DFT results

Within DFT-PBE, AlGaN2 (11-20) (P3m1) (7.9 Å film) is found to have an ionisation energy of 5.70 eV.
Zn3MgO4 (11-20) (P3m1) (8.0 Å film) was studied in DFT (LDA), where its ionisation energy equals 6.08 eV.
A free-standing 2D crystal of Sn3TiS7Se (Cm) (2 layers) was studied in DFT-HSE06, where its ionisation energy equals 7.05 eV.
Within DFT-PBEsol, the (010) surface of LaTaO4 (P2/c) (5.7 Å film) is found to have an ionisation energy of 6.85 eV.
A (11-20) slab of Zn3CdS4 (about 8 Å thick (on the ordered crystal's own axes), with O for the outermost S) was studied in HSE06@PBE, where its ionisation energy equals 6.85 eV.
Within HSE06@PBE, a (110) slab of LaNaO2 (about 8 Å thick, with Lu for the outermost La) is found to have an ionisation energy of 5.63 eV.
Pt2Ti2GeSi (11-20) (R3m) (8.3 Å film) was studied in PW91, where its ionisation energy equals 4.24 eV.
Within DFT-HSE06, half-Heusler PtHfGe (110) (10.8 Å film) is found to have an ionisation energy of 4.45 eV.